{"compound": "a Ga dangling bond (backed by three N) near the interface of SiO2 on GaN(1-100)", "system": "0.7 Å into the GaN from interface 2, total charge 0, reaction: Ga• + H2 → Ga-H + H", "method": "RPBE", "remark": "one path at one site in one model; the end was held apart, and is no minimum; not checked against measurements", "energy of the reaction-path end point relative to the neutral dangling bond and H2 at infinite separation [eV]": 1.85}